We ran LC-ωPBE-D3(BJ)/SMD//B3LYP-D4 on aqueous-phase HF attack cleaving the Hf–N linkage of the Hf(OH)3-NHHf(OH)3 cluster representing an oxidized hafnium nitride surface (3 further explicit waters, etchant at 1 mol/L, a path on which the metal first binds the new group) (remark: this method missed its lab check; the change with temperature is unreliable; rough, as its top isn't a saddle; the metal has fewer neighbors than in many solids, so may react far more easily than its film; the metal may hold too few waters; ωB97M-V's barriers on metals are below measured ones; forms with a further bridge, which can be much lower, were left out) and found that its log10 of the Eyring rate per bond in s⁻¹ (80 °C, 1 mol/L of etchant) is 6.2.

We ran DLPNO-CCSD(T)/CBS//B3LYP-D4 plus ωB97M-V/SMD solvation on the aqueous cleavage of the Si-H bond of Si(BH3⁻)(SiH3)(OH)-H (a cluster model of silicon with boron) by HF2⁻ (3 further explicit waters, etchant at 1 mol/L, direct path with no adduct) (remark: this method missed its lab check; the change with temperature is unreliable; continuum solvation is poor at so high a charge) and found that its log10 of the Eyring rate per bond in s⁻¹ (80 °C, 1 mol/L of etchant) is -4.4.

When aqueous-phase Si–N bond breaking by H3PO4 in silicon nitride modeled by the Si(OH)3-NHSiF3 cluster (3 further explicit waters, etchant at 1 mol/L, associative path) is calculated with PBE0-D3(BJ)/SMD//B3LYP-D4 (remark: this method missed its lab check; the change with temperature is unreliable; ωB97M-V's Si-N barriers are far below those from measured etch rates), the log10 of the Eyring rate per bond in s⁻¹ (80 °C, 1 mol/L of etchant) is 1.9 and the log10 of the Eyring rate per bond in s⁻¹ (160 °C, 1 mol/L of etchant) is 1.8.

When the aqueous cleavage of the Sb-O bond of Sb(OH)2-OSb(OH)2 (a cluster model of the native oxide of a III-V compound of Sb) by H3PO4 (3 further explicit waters, etchant at 1 mol/L, associative path) is calculated with LC-ωPBE-D3(BJ)/SMD//B3LYP-D4 (remark: this method missed its lab check; the change with temperature is unreliable), the log10 of the Eyring rate per bond in s⁻¹ (80 °C, 1 mol/L of etchant) is 8.2 and the log10 of the Eyring rate per bond in s⁻¹ (160 °C, 1 mol/L of etchant) is 6.8.

We ran r2SCAN-D4/SMD//B3LYP-D4 on Si–N bond cleavage in the silicon nitride cluster model Si(NH2)2(OH)-NHSiH3 by F⁻ with NH4⁺ in aqueous solution (3 further explicit waters, etchant at 1 mol/L, its parts already together, associative path) (remark: this method missed its lab check; the change with temperature is unreliable; probably overstates the barrier, as another protonated group would leave first; ωB97M-V's Si-N barriers are far below those from measured etch rates) and found that its log10 of the Eyring rate per bond in s⁻¹ (80 °C, 1 mol/L of preassociated etchant) is 5.5.

When the aqueous cleavage of the Si-O bond of Si(CH3)3-OSi(OH)3 (a cluster model of a silylated oxide or low-k film) by acid hydrolysis with H3O⁺ (3 further explicit waters, etchant at 1 mol/L, direct path with no adduct) is calculated with r2SCAN-D4/SMD//B3LYP-D4 (remark: this method missed its lab check; the change with temperature is unreliable; probably too high, as the hydronium must stay beside the bond), the log10 of the Eyring rate per bond in s⁻¹ (80 °C, 1 mol/L of etchant) is -3.1 and the log10 of the Eyring rate per bond in s⁻¹ (160 °C, 1 mol/L of etchant) is -1.9.

We ran DLPNO-CCSD(T)/CBS//B3LYP-D4 plus ωB97M-V/SMD solvation on the reaction of the HF2⁻ anion with SiF3–OSi(OH)3 (model compound for SiO2) that cleaves the Si–O linkage in water (3 further explicit waters, etchant at 1 mol/L, associative path) (remark: this method missed its lab check; the change with temperature is unreliable) and found that its log10 of the Eyring rate per bond in s⁻¹ (80 °C, 1 mol/L of etchant) is 8.7.

We ran PBE0-D3(BJ)/SMD//B3LYP-D4 on the aqueous cleavage of the Si-Si bond of SiH(OH)-SiH2 in the ring SiH(OH)(SiH2)3 (a cluster model of amorphous silicon) by F⁻ (3 further explicit waters, etchant at 1 mol/L, associative path) (remark: this method missed its lab check; the change with temperature is unreliable) and found that its log10 of the Eyring rate per bond in s⁻¹ (80 °C, 1 mol/L of etchant) is 5.0.

When SiO2 etching by aqueous HF2⁻ plus NH4⁺ (cluster Si(OH)F2-OSiH3, Si-O bond broken) (3 further explicit waters, etchant at 1 mol/L, its parts already together, associative path) is calculated with PBE0-D3(BJ)/SMD//B3LYP-D4 (remark: this method missed its lab check; the change with temperature is unreliable), the log10 of the Eyring rate per bond in s⁻¹ (80 °C, 1 mol/L of preassociated etchant) is 4.8.

When the aqueous oxidation of the Si-H bond of Si(OSiH3)3-H (a cluster model of silicon's native oxide) by H2O2 (3 further explicit waters, etchant at 1 mol/L, multistep oxidation) is calculated with PBE0-D3(BJ)/SMD//B3LYP-D4 (remark: this method missed its lab check; the change with temperature is unreliable), the log10 of the Eyring rate per bond in s⁻¹ (80 °C, 1 mol/L of etchant) is -4.4.

We ran DLPNO-CCSD(T)/CBS//B3LYP-D4 plus ωB97M-V/SMD solvation on aqueous-phase scission of the silicon–oxygen bond in Si(OSiH3)(OH)2-OSiH3 (a molecular model for SiO2) by HF (1 further explicit water, etchant at 1 mol/L, associative path) (remark: this method missed its lab check; the change with temperature is unreliable) and found that its log10 of the Eyring rate per bond in s⁻¹ (80 °C, 1 mol/L of etchant) is -1.7.

We ran LC-ωPBE-D3(BJ)/SMD//B3LYP-D4 on the breaking of the Si–N bond of Si(NH2)2-NH by a water molecule with the aid of H3PO4 in aqueous medium (silicon nitride modeled as the ring cluster Si(NH2)2NH(SiH2NH)2) (3 further explicit waters, etchant at 1 mol/L, associative path) (remark: this method missed its lab check; the change with temperature is unreliable; another path, with a much lower barrier, may be taken instead; ωB97M-V's Si-N barriers are far below those from measured etch rates) and found that its log10 of the Eyring rate per bond in s⁻¹ (80 °C, 1 mol/L of etchant) is 6.5 and its log10 of the Eyring rate per bond in s⁻¹ (160 °C, 1 mol/L of etchant) is 7.3.